First-principles data

normal Si-Si bond near the interface between SiO2 and Si0.75Ge0.25(001) strained to the Si lattice constant, 1.6 Å into the Si0.75Ge0.25 from interface 1, at a site bonded to 1 O + 3 Si by r2SCAN (remark: one site in one model; one charge is only metastable; the same calculation in HSE06 missed its lab check) → transition level above valence band of Si0.75Ge0.25 (+2/+1) -0.55 eV, transition level above valence band of Si0.75Ge0.25 (+2/0) -0.93 eV, transition level above valence band of Si0.75Ge0.25 (+1/0) -1.32 eV